First-principles data

Calculations on one H2O molecule in amorphous SiN:H containing 20 at.% hydrogen (modeled as Si₄₄N₆₂H₂₆) (solute at rest in its lowest-energy site in one amorphous cell, centred 2.05 Å from the nearest atom of the solute-free host, minimum solute–host separation r(H–N) = 1.86 Å) with r2SCAN+rVV10 (remark: the glass is a bond-switching model; for the intact gas, which may also react with the glass) yield a QTAIM charge of the molecule of -0.05 e, a r_max (longest bond in the molecule) of 0.983 angstrom, a Δr_max of the host atoms of 0.30 angstrom and a strain energy stored in the glass of 0.10 eV. Calculations on one H2 molecule in amorphous SiO₂ containing one OH for every six silicon atoms (simulated as Si₃₆O₇₅H₆) (static structure, most stable location in one simulation box, center-to-nearest-atom distance in undisturbed glass: 2.58 Å, shortest H···H contact: 2.48 Å) with r2SCAN+rVV10 (remark: the glass is a bond-switching model) yield a QTAIM charge of the molecule of 0.01 e, a length of the intramolecular bond (r_intra) of 0.747 angstrom, a Δr_max of the host atoms of 0.16 angstrom and a strain energy stored in the glass of 0.00 eV. With r2SCAN+rVV10, we obtain for one H2 molecule in amorphous-phase Ta₂O₅ (solute at rest in its lowest-energy site in one amorphous cell, centred 3.15 Å from the nearest atom of the solute-free host, minimum solute–host separation r(H–O) = 2.85 Å) (remark: a learned potential made the glass) a QTAIM charge of the molecule of 0.01 e, a length of the intramolecular bond (r_intra) of 0.748 angstrom, a Δr_max of the host atoms of 0.01 angstrom and a strain energy stored in the glass of 0.00 eV. With r2SCAN+rVV10, we obtain for one H2O molecule in amorphous-phase ZrO₂ (solute at rest in its lowest-energy site in one amorphous cell, centred 1.95 Å from the nearest atom of the solute-free host, minimum solute–host separation r(H–O) = 1.36 Å) (remark: a learned potential made the glass; bonds of the glass change; for the intact gas, which may also react with the glass) a QTAIM charge of the molecule of -0.06 e, a r_max (longest bond in the molecule) of 1.059 angstrom, a Δr_max of the host atoms of 0.72 angstrom, a strain energy stored in the glass of 1.38 eV and a residual strain energy after gas removal of 0.16 eV. With r2SCAN+rVV10, we obtain for one N2 molecule in amorphous-phase HfO₂ (at the TS, bottleneck of one cell, d(center–nearest atom) = 1.68 Å in the unperturbed host, guest–host d_min = 1.74 Å for N···O) (remark: a learned potential made the glass; for the intact gas, which may also react with the glass; the gas reacts beyond the saddle; the gas is partly an ion, which semilocal DFT favours; a lower path may be missing) a QTAIM charge of the molecule of -0.56 e, a length of the intramolecular bond (r_intra) of 1.195 angstrom, a Δr_max of the host atoms of 0.69 angstrom and a strain energy stored in the glass of 1.84 eV. Calculations on one CO2 molecule in non-crystalline SiOCN with 11 atom % H (represented by Si₄₀O₄₀N₁₈C₁₀H₁₄) (solute at rest in its lowest-energy site in one amorphous cell, centred 2.89 Å from the nearest atom of the solute-free host, minimum solute–host separation r(O–H) = 2.57 Å) with r2SCAN+rVV10 (remark: the glass is a bond-switching model; for the intact gas, which may also react with the glass) yield a QTAIM charge of the molecule of -0.02 e, a r_max (longest bond in the molecule) of 1.170 angstrom, a Δr_max of the host atoms of 0.08 angstrom and a strain energy stored in the glass of 0.01 eV. Calculations on one CO2 molecule in methylated silica glass (SiCOH) with three Si atoms per methyl group (simulation cell Si₃₀C₁₀O₅₅H₃₀) (at the TS, bottleneck of one cell, d(center–nearest atom) = 1.24 Å in the unperturbed host, guest–host d_min = 2.37 Å for C···H) with r2SCAN+rVV10 (remark: the glass is a bond-switching model; one of the path's saddles is unconfirmed, so the barrier may be too low) yield a QTAIM charge of the molecule of -0.04 e, a r_max (longest bond in the molecule) of 1.170 angstrom, a Δr_max of the host atoms of 1.45 angstrom and a strain energy stored in the glass of 0.35 eV. With r2SCAN+rVV10, we obtain for one triplet O2 molecule in amorphous carbon-doped silicon oxide (SiCOH) with a methyl/Si molar ratio of two thirds (represented by Si₂₇C₁₈O₄₅H₅₄) (solute at rest in its lowest-energy site in one amorphous cell, centred 2.36 Å from the nearest atom of the solute-free host, minimum solute–host separation r(O–H) = 2.52 Å) (remark: the glass is a bond-switching model; the search can miss sites where the gas takes an electron or reacts) a QTAIM charge of the molecule of -0.02 e, a molecular spin population as a fraction of that of the isolated molecule of 0.99, a length of the intramolecular bond (r_intra) of 1.223 angstrom, a Δr_max of the host atoms of 2.32 angstrom and a strain energy stored in the glass of 0.06 eV. Calculations on one H2 molecule in trigonally bonded (sp²) a-BN (solute at rest in its lowest-energy site in one amorphous cell, centred 2.88 Å from the nearest atom of the solute-free host, minimum solute–host separation r(H–N) = 2.68 Å) with r2SCAN+rVV10 (remark: the glass is a bond-switching model; for the intact gas, which may also react with the glass) yield a QTAIM charge of the molecule of -0.01 e, a length of the intramolecular bond (r_intra) of 0.749 angstrom, a Δr_max of the host atoms of 0.05 angstrom and a strain energy stored in the glass of 0.00 eV. With r2SCAN+rVV10, we obtain for one N2 molecule in normal-density amorphous SiO₂ generated by bond switching (solute at rest in its lowest-energy site in one amorphous cell, centred 3.24 Å from the nearest atom of the solute-free host, minimum solute–host separation r(N–O) = 3.15 Å) (remark: the glass is a bond-switching model) a QTAIM charge of the molecule of -0.01 e, a length of the intramolecular bond (r_intra) of 1.112 angstrom, a Δr_max of the host atoms of 0.02 angstrom and a strain energy stored in the glass of 0.00 eV. With r2SCAN+rVV10, we obtain for one NO molecule in amorphous-phase Si₄O₅N₂ (at one cell's bottleneck, in a ring of 8 Si, 3 N and 5 O atoms, centred 1.97 Å from the nearest atom of the undisturbed glass, closest contact O to O 2.41 Å, at the transition state) (remark: a learned potential made the glass; the search can miss sites where the gas takes an electron or reacts) a QTAIM charge of the molecule of -0.04 e, a molecular spin population as a fraction of that of the isolated molecule of 0.95, a length of the intramolecular bond (r_intra) of 1.162 angstrom, a Δr_max of the host atoms of 0.54 angstrom and a strain energy stored in the glass of 0.41 eV. Calculations on one Cl2 molecule in a-SiCN:H with 21 at.% H (modeled as Si₄₆N₃₂C₂₆H₂₈) (solute at rest in its lowest-energy site in one amorphous cell, centred 1.98 Å from the nearest atom of the solute-free host, minimum solute–host separation r(Cl–H) = 2.28 Å) with r2SCAN+rVV10 (remark: the glass is a bond-switching model; for the intact gas, which may also react with the glass) yield a QTAIM charge of the molecule of -0.28 e, a length of the intramolecular bond (r_intra) of 2.158 angstrom, a Δr_max of the host atoms of 0.46 angstrom and a strain energy stored in the glass of 0.26 eV.